Computed values

Crystal & Space group & Theory & Transverse speed of sound in a polycrystal [km/s] & Elastic Debye temperature [K] \\
\hline
Cs$_{2}$RbMg$_{12}$As$_{9}$ & Cmmm, orthorhombic & SevenNet-0 (machine-learned potential) & 1.871 & 206.2 \\
Np$_{2}$TaRh$_{9}$ & P$\bar{3}$m1, trigonal & MACE-MPA-0 (machine-learned potential) & 2.457 & 326.9 \\
Y2NiP & Amm2 & DFT (PBEsol) & 3.137 & 384.9 \\
Mn$_{3}$Sb$_{2}$ & R$\bar{3}$m, rhombohedral & DFT (PBEsol) & 2.822 & 371.4 \\
CdGa2SnO6 & C2/c & DFT (PBEsol) & 2.517 & 352.2 \\
Zr2Ir2SiGe & Pmn21 & hybrid DFT (HSE06) & 3.209 & 419.6 \\
Ag$_{2}$Al$_{2}$SSe$_{3}$ & C2, monoclinic & DFT (PBEsol) & 1.917 & 225.2 \\
Zn$_{4}$SeTe$_{2}$S & Cm, monoclinic & PET-OMat-S (machine-learned potential) & 2.220 & 250.0 \\